YMo2SbO9 (space group C2/c), N on O's site, site 8f at 0.19 0.41 0.92 by r2SCAN with HSE06 band edges → transition level above valence band (0/-1) 1.69 eV, transition level below conduction band (0/-1) 2.54 eV
bixbyite In2O3 (space group Ia-3), Ga on In's site next to N on O's site by HSE → transition level above valence band (0/-1) 2.05 eV, transition level below conduction band (0/-1) 0.55 eV
ordered Hf0.25Zr0.75O2 (space group P1), Al_Hf center by DD-RSH-CAM → transition level above valence band (+1/-1) 2.08 eV, transition level below conduction band (+1/-1) 4.47 eV
Cd3Se2S (space group Cc), Se_i center by r2SCAN+rVV10 with HSE06 band edges → transition level above valence band (+2/+1) 0.09 eV, transition level below conduction band (+2/+1) 1.60 eV, transition level above valence band (+1/0) 0.46 eV, transition level below conduction band (+1/0) 1.23 eV
Sc6WO12 (space group R-3), V_O center, site 18f at 0.02 0.22 0.39 by r2SCAN with HSE06 band edges (remark: further charges may be stable) → transition level above valence band (+2/+1) 3.74 eV, transition level below conduction band (+2/+1) 0.92 eV
monoclinic gallia, Au_i center by r2SCAN with HSE06 band edges (remark: further charges may be stable) → transition level above valence band (+3/+1) 1.11 eV, transition level below conduction band (+3/+1) 3.07 eV
Hg2(AsO4)F (space group C2/c), Gd on Hg's site, site 8f at 0.05 0.25 0.49 by HSE (remark: 4f levels left out) → transition level above valence band (+1/0) 2.18 eV, transition level below conduction band (+1/0) 0.03 eV
L-antimony(III) oxyfluoride, O_F center by HSE → transition level above valence band (+1/-1) 1.00 eV, transition level below conduction band (+1/-1) 3.18 eV
beta-magnesium molybdate, Tb_Mg center, site 4i at 0.2 0 0.36 by r2SCAN with HSE06 band edges (remark: further charges may be stable; 4f levels left out) → transition level above valence band (+1/0) 3.56 eV, transition level below conduction band (+1/0) 1.63 eV
Cu2GaAlO4 (space group P-3m1), Mg_Cu center by r2SCAN with HSE06 band edges → transition level above valence band (+1/0) 2.45 eV, transition level below conduction band (+1/0) 0.44 eV
Pr2O2Te (praseodymium oxytelluride) (space group I4/mmm), F_O center by r2SCAN with HSE06 band edges (remark: 4f levels left out) → transition level above valence band (+1/0) 2.29 eV, transition level below conduction band (+1/0) 0.07 eV
ordered InAs0.25P0.75 (space group Amm2), Si_P center, site 2b at 0.5 0 0.37 by r2SCAN+rVV10 with HSE06 band edges → transition level above valence band (0/-1) 0.02 eV, transition level below conduction band (0/-1) 1.08 eV
SrGa2Ge2O8 (space group P2_1/c), Co_Ga center, site 4e at 0.43 0.08 0.73 by r2SCAN with HSE06 band edges (remark: further charges may be stable) → transition level above valence band (+1/0) 1.63 eV, transition level below conduction band (+1/0) 3.52 eV, transition level above valence band (0/-1) 3.49 eV, transition level below conduction band (0/-1) 1.66 eV
Sr3O(CO4) (space group I4/mcm), V_O center, site 16l at 0.12 0.62 0.33 by DD-RSH-CAM → transition level above valence band (+2/0) 4.79 eV, transition level below conduction band (+2/0) 3.58 eV, transition level above valence band (0/-1) 7.03 eV, transition level below conduction band (0/-1) 1.34 eV, transition level above valence band (-1/-2) 7.79 eV, transition level below conduction band (-1/-2) 0.59 eV
Mg3TeO6 (magnesium orthotellurate) (space group R3), V_O center, site 9b at 0.05 0.37 0.28 by HSE (remark: further charges may be stable) → transition level above valence band (+2/+1) 2.39 eV, transition level below conduction band (+2/+1) 2.65 eV, transition level above valence band (+1/0) 2.76 eV, transition level below conduction band (+1/0) 2.28 eV
cubic Sc2O3 (space group Ia-3), interstitial Si by HSE (remark: further charges may be stable) → transition level above valence band (+4/+2) 3.72 eV, transition level below conduction band (+4/+2) 1.99 eV, transition level above valence band (+2/0) 4.57 eV, transition level below conduction band (+2/0) 1.15 eV, transition level above valence band (0/-2) 5.08 eV, transition level below conduction band (0/-2) 0.63 eV